{"formula": "rock-salt lanthanum monoxide", "xc": "anisotropic Eliashberg theory in PBEsol", "superconducting critical temperature Tc (anisotropic Migdal–Eliashberg) [K]": 2.8}
{"formula": "cubic potassium calcium fluoride", "xc": "HSE06 hybrid DFT", "calculated minimum direct energy gap [eV]": 8.61, "lab value": "KCaF3 (Pnma): band gap 10.86 eV"}